DFT results

[r2SCAN] trigonal BiGeSbO₆ in P312: shear modulus = 75 GPa, Young's modulus = 193 GPa
[r2SCAN+rVV10] monoclinic Cu₂ZnSiSeS₃ in Cm: density = 4.46 g/cm³, energy above competing phases = 9 meV/atom, cohesive energy = 3.95 eV/atom
[AMSET (on r2SCAN's bands)] orthorhombic PtGeSe in Pca2₁: mobility of electrons in the photodiode = 902.7 cm²/(V s), mobility of holes in the photodiode = 340.3 cm²/(V s)
[a fit to the RPA's screening (on r2SCAN's bands)] rhombohedral LaAgO₂ in R3̄m: inverse range of the screening = 1.31 Å⁻¹
[r2SCAN] Y3C5 in P4/mmm: volume = 15 Å³/atom
[r2SCAN+rVV10] rhombohedral MgZrO₃ in R3̄: formation energy = -3.4 eV/atom
[r2SCAN+rVV10] hexagonal Nd₅CuBi₃ in P6₃/mcm, (101̄2) facet: surface energy = 1.0 J/m2
[derived from AMSET without the carriers' screening of phonons (r2SCAN's bands fitted to HSE06's, with spin-orbit coupling), and from the phonons' Boltzmann equation (r2SCAN+rVV10)] tetragonal Cu₂BeSiTe₄ in I4̄, temperature: 600, bands: hse06, carriers: holes, doping: 19: peak figure of merit with holes at 600 K for the lattice scaled from 300 K = 0.3